{"formula": "MgZn2O3", "sg": "P3m1", "case": "on the lattice of CdZn2O3", "xc": "r2SCAN", "electron effective mass m* [m₀]": 0.24}
{"formula": "Au2O3", "sg": "Fdd2", "case": "+0.8% uniaxial strain along [001]", "xc": "PBEsol", "electron effective mass m* [m₀]": 0.93}
{"formula": "TiSiO4", "sg": "F-43m", "case": "shear strain of +2.4% between the [110] and [001] directions", "xc": "PW91", "remark": "doubtful", "electron effective mass m* [m₀]": 3.78}
{"formula": "ZnCd2WN4", "sg": "Pc", "case": "(001) plane strained biaxially by -0.75%", "xc": "PBEsol", "electron effective mass m* [m₀]": 0.75}
{"formula": "SnCSi2O8", "sg": "C2", "case": "under 2 GPa", "xc": "PBE", "electron effective mass m* [m₀]": 0.64}
{"formula": "AlBN2", "sg": "R3m", "case": "(0001) plane strained biaxially by +2%", "xc": "WC", "electron effective mass m* [m₀]": 0.41}
{"formula": "ZnCdSeTe", "sg": "Pmm2", "case": "-2% strain applied along the [010] axis", "xc": "GLLB-SC", "electron effective mass m* [m₀]": 0.10}
{"formula": "GaAlO3", "sg": "R3c", "case": "+3% uniaxial strain along [0001], other dimensions held", "xc": "PBEsol", "electron effective mass m* [m₀]": 0.31}
{"formula": "Y2BiNbO7", "sg": "Imma", "xc": "BLYP", "electron effective mass m* [m₀]": 0.77}
{"formula": "Cu2InAlO4", "sg": "P2/m", "case": "(001) plane strained biaxially by -0.8%", "xc": "PBE", "electron effective mass m* [m₀]": 0.54}
{"formula": "Rb4Si2GeCS2", "sg": "Cm", "case": "+0.8% uniaxial strain along [100]", "xc": "GLLB-SC", "electron effective mass m* [m₀]": 0.81}
{"formula": "YLuTaNbO8", "sg": "P2", "xc": "r2SCAN", "remark": "doubtful", "electron effective mass m* [m₀]": 3.88}
{"formula": "Sr3Si2P4", "sg": "C2/c", "case": "same cell size and shape as Sr3Si2As4", "xc": "LDA", "electron effective mass m* [m₀]": 0.43}
{"formula": "Na2BiSbO6", "sg": "R3", "case": "(0001) plane strained biaxially by +1%", "xc": "SCAN", "electron effective mass m* [m₀]": 0.44}
{"formula": "Ga2Al2Sb3As", "sg": "C2", "xc": "PBE", "electron effective mass m* [m₀]": 0.03}
{"formula": "Al4SbAs3", "sg": "P-43m", "xc": "LDA (VWN)", "electron effective mass m* [m₀]": 0.11}
{"formula": "Al2PAs", "sg": "R3m", "xc": "PBE+SOC", "electron effective mass m* [m₀]": 0.33}
{"formula": "La2ScAlO6", "sg": "I4/m", "xc": "PW91", "electron effective mass m* [m₀]": 0.73}
{"formula": "PbCdSSe", "sg": "R3m", "case": "under 1 GPa", "xc": "LDA (VWN)", "electron effective mass m* [m₀]": 0.20}
{"formula": "LiBiO3", "sg": "R-3c", "case": "under 2.5 GPa", "xc": "PBEsol", "electron effective mass m* [m₀]": 0.55}
{"formula": "Ba3SnTi2O9", "sg": "P4/mmm", "xc": "PBEsol", "electron effective mass m* [m₀]": 0.62}
{"formula": "Hf2ZrSiO8", "sg": "I-4m2", "xc": "PBE", "electron effective mass m* [m₀]": 0.59}
{"formula": "Ge2HfSiN4O2", "sg": "P1", "case": "[010] axis strained by +2%, remaining dimensions unchanged", "xc": "PBEsol", "electron effective mass m* [m₀]": 0.44}
{"formula": "SnSiC2", "sg": "P3m1", "case": "+2.4% biaxial (0001) strain at constant perpendicular cell length", "xc": "RPBE", "electron effective mass m* [m₀]": 0.39}